First-principles data

Compound; Symmetry; Theory; Remark; Magnetic moment per atom [Bohr magnetons per atom]
BaBiCrSe6Sr; F-43m; PBE; -; 0.25
FeHf2LiO6; Amm2; r2SCAN; not the ground state; 0.50